| Compound | Space group | Method | Remark | Barrier to splitting gaseous N2 in r2SCAN [eV] | Barrier to splitting adsorbed N2 in r2SCAN [eV] | Transition-state energy for splitting N2 in r2SCAN [eV] | Energy of N2's fragments side by side in r2SCAN [eV] |
|---|---|---|---|---|---|---|---|
| orthorhombic CoNbSi(210) surface | No. 62 | r²SCAN | on (210), next to Co, Nb and Si | 0.20 | 1.27 | 0.20 | -1.48 |
| perovskite-type BCeRh3(100) surface | - | r²SCAN | on the CeRh side of (100), next to Ce and Rh | 0.82 | 1.99 | 0.82 | -1.34 |